Simulation summary

## a-HfO2 with F coverage of 6.7 nm⁻², Cl atom (bonded to Mo; one of 2 alike) of intact adsorbed MoO2Cl2, coverage 0.84 × 10¹⁴ cm⁻²
HSE06 ΔSCF on r2SCAN+rVV10 geometries results
remark: not checked against measurements; one small patch, and a learned potential made the glass; the surface is metastable, as it has a lower form; at best metastable, as a reacted form is lower; less sure, as electrons probably drifted into a level that the hole pulls down
EB(Cl 2p3/2) − EB(Cl 2p3/2, Cl bonded to Mo in MoO2Cl2 gas): -0.44 eV

## clean anatase TiO2(101) surface, Cl atom (bonded to H, and to Ti of the surface; donating an H bond to O) of intact adsorbed HCl, coverage 0.86 × 10¹⁴ cm⁻²
HSE06 ΔSCF on r2SCAN+rVV10 geometries results
remark: not checked against measurements
EB(Cl 2p3/2) − EB(Cl 2p3/2, Cl bonded to H in HCl gas): -1.70 eV

## bare Si(100), with buckled dimers (p(2×2)), Cl atom (bonded to Si of the surface) of the adsorbed product of the step SiCl3* → SiCl2* + Cl* (earlier: Si2Cl6 dissociates at its bond to SiCl3; SiCl3 = trichlorosilyl), coverage 0.85 per nm²
r2SCAN ΔSCF on r2SCAN+rVV10 geometries results
remark: not checked against measurements; the product may have lower forms
EB(Cl 2p3/2) − EB(Cl 2p3/2, Cl bonded to Si in Si2Cl6 gas): -2.46 eV
initial-state contribution to the Cl 2p3/2 core-level shift relative to Cl bonded to Si in gas-phase Si2Cl6: -0.53 eV
electronic relaxation part of the chlorine 2p3/2 XPS shift, referenced to Cl attached to Si in Si2Cl6 vapour: -1.93 eV

## bare (100)-oriented germanium surface with asymmetric dimers in a primitive (2×2) pattern, Cl atom (bonded to B, and to Ge of the surface) of intact adsorbed BCl3, coverage 0.78 × 10¹⁴ cm⁻²
r2SCAN ΔSCF on r2SCAN+rVV10 geometries results
remark: not checked against measurements; partly dissociated, with a bond stretched by over 18%; at best metastable, as a reacted form is lower
EB(Cl 2p3/2) − EB(Cl 2p3/2, Cl bonded to B in BCl3 gas): -3.32 eV
initial-state contribution to the Cl 2p3/2 core-level shift relative to Cl bonded to B in gas-phase BCl3: -0.42 eV
electronic relaxation part of the chlorine 2p3/2 XPS shift, referenced to Cl attached to B in BCl3 vapour: -2.90 eV